{"compound": "glassy Si77C5N18 (at.%, density 2.630 g/cm³)", "method": "r2SCAN+rVV10", "remark": "a learned potential made the glass", "harmonic specific heat at 100 K [J/(g K)]": 0.257, "harmonic specific heat at 150 K [J/(g K)]": 0.421, "harmonic specific heat at 200 K [J/(g K)]": 0.551, "harmonic specific heat at 250 K [J/(g K)]": 0.649, "harmonic specific heat at 300 K [J/(g K)]": 0.722, "harmonic specific heat at 400 K [J/(g K)]": 0.818}
{"compound": "glassy Sb18Se82", "method": "r2SCAN+rVV10", "remark": "a learned potential made the glass", "harmonic specific heat at 500 K [J/(g K)]": 0.284, "harmonic specific heat at 600 K [J/(g K)]": 0.285}